DFT results

1. tetragonal TaSiTe (space group No. 129): r2SCAN+rVV10 rigidity modulus 36 GPa, E-modulus 90 GPa
2. HfTiO4 (space group P-1): HSE06 volume per atom 10.8 Å³/atom
3. rhombohedral Rb3CaIO6 (space group No. 167): HSE06 calculated E_gap 3.93 eV
4. orthorhombic ordered Cd0.75Zn0.25Te0.5Se0.5 (space group No. 31), (230) surface: the study of adsorption in HSE06+D4 (starting from r2SCAN+rVV10's structures) O adsorption energy (HSE06+D4) 1.99 eV, S adsorption energy (HSE06+D4) 0.63 eV, difference in adsorption energies ΔE_ads(O) − ΔE_ads(S) from D4-corrected HSE06 1.36 eV
5. orthorhombic LaPd2Sn (space group No. 51), (001) surface: r2SCAN WF 3.73 eV
6. VTe4 (space group P4/mcc): r2SCAN+rVV10 E_f -0.24 eV per atom
7. rhombohedral V4C3N (space group No. 166): r2SCAN total magnetic moment per atom 0.00 μ_B/atom
8. rhombohedral Tl4ZrTe4 (space group No. 148): r2SCAN+rVV10 ρ_calc 7.85 g/cm^3, formation energy with respect to competing phases 32 meV atom⁻¹, E_coh 3.39 eV per atom
9. orthorhombic YGe (space group No. 63): r2SCAN mean E_vac for a set of vacancies 1.76 eV
10. orthorhombic Ga10Si2O19 (space group No. 36): r2SCAN volume per atom 11.8 Å³/atom
11. Zr2MoBCN (space group Cmcm): r2SCAN rigidity modulus 184 GPa, E-modulus 448 GPa
12. Ni3Sn-type LaAl3 (space group P63/mmc): r2SCAN rigidity modulus 43 GPa, E-modulus 105 GPa
13. W2Re5Fe6 (space group R-3m): r2SCAN ρ_calc 15.86 g/cm^3, formation energy with respect to competing phases 111 meV atom⁻¹, E_coh 6.18 eV per atom, density of states at the Fermi level 0.86 per eV per atom
14. tetragonal ordered LiBaMgAlGe0.5Si0.5N4 (space group No. 81): HSEsol volume per atom 12.3 Å³/atom
15. tetragonal W24Mo3TcGeAs (space group No. 99): r2SCAN E_f -0.01 eV per atom
16. rhombohedral Ba3Be2Si2 (space group No. 166): rev-vdW-DF2 calculated E_gap 0.00 eV
17. tetragonal Ni14IrZn5N4 (space group No. 83): r2SCAN volume per atom 10.6 Å³/atom
18. orthorhombic Sr2LaCu2ZnSi3 (space group No. 63), (302) surface: LDA WF 3.62 eV
19. GaSeI (space group I41/a): r2SCAN ρ_calc 4.30 g/cm^3, formation energy with respect to competing phases -37 meV atom⁻¹, E_coh 2.89 eV per atom [measured: GaSeI (phase not stated): density = 4.23 g/cm³]
20. hexagonal Hf3TaWSi3N (space group No. 188), (10-11) surface: r2SCAN surface energy 2.37 J m-2
21. hexagonal Sc2Co3Ge (space group No. 194): r2SCAN ρ_calc 6.51 g/cm^3, formation energy with respect to competing phases 15 meV atom⁻¹, E_coh 4.82 eV per atom, density of states at the Fermi level 0.51 per eV per atom
22. VF5 (space group R3c): r2SCAN+rVV10 total magnetic moment per atom 0.00 μ_B/atom
23. tetragonal TiNb3Al8 (space group No. 139): r2SCAN volume per atom 16.0 Å³/atom
24. Fe7Ga (space group I4/mmm): r2SCAN ρ_calc 8.07 g/cm^3, formation energy with respect to competing phases 3 meV atom⁻¹, E_coh 4.50 eV per atom, density of states at the Fermi level 0.52 per eV per atom
25. tetragonal ordered Ta0.5Nb0.5 (space group No. 129): r2SCAN total magnetic moment per atom 0.00 μ_B/atom
26. hexagonal LaCuSb (space group No. 194): r2SCAN volume per atom 24.9 Å³/atom
27. Ir5Ge (space group C2/m): r2SCAN volume per atom 14.2 Å³/atom
28. BaCuGa (space group P213): r2SCAN ρ_calc 5.84 g/cm^3, formation energy with respect to competing phases -11 meV atom⁻¹, E_coh 3.26 eV per atom, density of states at the Fermi level 0.24 per eV per atom
29. cubic Mo3SeF24 (space group No. 225): r2SCAN+D3 ρ_calc 2.73 g/cm^3
30. cubic Ni3InN (space group No. 221), (100) surface, no spin: r2SCAN surface energy 1.29 J m-2
31. orthorhombic Hg5Ga16Ge3As24 (space group No. 25): r2SCAN volume per atom 23.8 Å³/atom
32. tetragonal Mn2Ti3SnO12 (space group No. 113), transition: either: HSE06 fit to orders Curie-Weiss temperature from HSE06 energy mapping -3 K